| Crystal | Space group | Case | Method | Remark | Result |
|---|---|---|---|---|---|
| YInN2 | R-3m | neutral N vacancy defect, 28-atom cell | PBE | doubtful | net spin magnetisation per cell 0.001 μ_B; maximum local spin moment 0.000 μ_B |
| Ca2AsCl | P3m1 | Cu substituting for Ca (6-fold site), under +1.5% of biaxial strain in the (0001) plane (on the ordered crystal's own axes), 1 in 18 | PBE | doubtful | net spin magnetisation per cell 1 μ_B |
| vanadium(IV) fluoride | - | O substituting for F (1-fold site) in a sheet, 6.25% O | PW91 | - | net spin magnetisation per cell 3 μ_B; maximum local spin moment 0.936 μ_B |
| ordered Ge1.5Si1.5N4 | C2 | O substituting for N (site 2 of 4), 1 in 16 | PBEsol | - | net spin magnetisation per cell 0.999 μ_B; maximum local spin moment 0.326 μ_B |
| MgMn2Te3 | P-3m1 | Cu substituting for Mn (next to 1 Mg, 1 Mn and 6 Te), 1 in 12 | PBE | doubtful: the moment doesn't fit the electron count, so bands are partly filled on this k-mesh | net spin magnetisation per cell 5.111 μ_B; maximum local spin moment 4.271 μ_B |
| GaAl5As6 | P3m1 | neutral Ga vacancy defect, 48-atom cell | PBEsol | doubtful: the moment doesn't fit the electron count, so bands are partly filled on this k-mesh | net spin magnetisation per cell 0.778 μ_B; maximum local spin moment 0.177 μ_B |
| ordered Sn0.2Si0.8C | Imm2 | neutral C vacancy defect (next to 2 Si and 2 Sn), 30-atom cell | PBEsol | doubtful: the moment doesn't fit the electron count, so bands are partly filled on this k-mesh | net spin magnetisation per cell 1.591 μ_B; maximum local spin moment 0.142 μ_B |
| WMo3Se2Te6 | P3m1 | Fe substituting for W, 1 in 4 | r2SCAN+rVV10 | doubtful: the moment doesn't fit the electron count, so bands are partly filled on this k-mesh | net spin magnetisation per cell 2.222 μ_B; maximum local spin moment 2.957 μ_B |
| Y2TaNbO8 | C2 | neutral Y vacancy defect (site 1 of 2), 24-atom cell | r2SCAN | - | net spin magnetisation per cell 3 μ_B; maximum local spin moment 0.598 μ_B |
| Zn3SeTe2 | P3m1 | Ga substituting for Zn (site 5 of 6), 5.56% Ga | r2SCAN0 | doubtful | net spin magnetisation per cell 0.500 μ_B; maximum local spin moment 0.147 μ_B |
| Cd2Zn5O7 | R3m | N substituting for O (site 5 of 7), 14.3% N | PBE | doubtful | net spin magnetisation per cell 0.349 μ_B; maximum local spin moment 0.153 μ_B |
| In2Ga2AlP5 | Cm | neutral P vacancy (next to 1 Al, 2 Ga and 1 In), 30-atom cell | LDA | doubtful | net spin magnetisation per cell 0.000 μ_B; maximum local spin moment 0.000 μ_B |